Be2Zn3S5 (R3m), +2.4% [0001] uniaxial strain / r²SCAN / strain energy Es: 4.830 meV atom⁻¹ / uniaxial tensile stress (negative in compression): 3.703 GPa
Ta7Ni (Im-3m), +2.25% biaxial strain in the (110) plane / EAM (force field) / strain energy Es: 13.80 meV atom⁻¹ / mean in-plane stress (negative in compression): 5.496 GPa
Pb3SnS4 (C2/c), -1.5% uniaxial strain along [001], other dimensions held / PET-OMat-S (machine-learned potential) / strain energy Es: 1.703 meV atom⁻¹ / uniaxial tensile stress (negative in compression): -1.385 GPa
WInO4 (Cmmm), -1% [010] uniaxial strain / r²SCAN / strain energy Es: 1.161 meV atom⁻¹ / uniaxial tensile stress (negative in compression): -2.793 GPa
W5Ta (P4/mmm), -1% biaxial strain parallel to (001) / EAM (force field) / strain energy Es: 4.950 meV atom⁻¹ / mean in-plane stress (negative in compression): -4.930 GPa
ordered InTe0.5Se0.5 (Fmmm), -1.5% biaxial strain parallel to (010) / r²SCAN / strain energy Es: 2.664 meV atom⁻¹ / mean in-plane stress (negative in compression): -0.913 GPa
Zr6CN5 (C2/m), -2% [010] uniaxial strain / SevenNet-0 (machine-learned potential) / strain energy Es: 4.073 meV atom⁻¹ / uniaxial tensile stress (negative in compression): -5.259 GPa
ordered Cd0.4Zn0.6S0.4Te0.6 (R3m), +2% biaxial strain parallel to (0001) / PBEsol / strain energy Es: 5.708 meV atom⁻¹ / mean in-plane stress (negative in compression): 1.798 GPa